DFT results

formula & space group & method & remark & electron band mass [mₑ] \\
\hline
Bi4SSe3Te2 & R3m & rVV10 & - & 0.12 \\
Ba2SrSO6 & Fm-3m & HSE06 & - & 0.46 \\
AgCuMgSiTe4 & I-4 & HSEsol & - & 0.16 \\
Pb2SeS3 & Pm & SG4 & - & 0.51 \\
AuBiW2O8 & P-1 & HSE06 & - & 1.12 \\
Hg2Pb5S4Se3 & R3m & HSE06 & doubtful & 0.19 \\
Pb2NiF6 & P-3 & r²SCAN+rVV10 & - & 1.97 \\
MgCdSn2P4 & I-4 & r2SCAN & - & 0.12 \\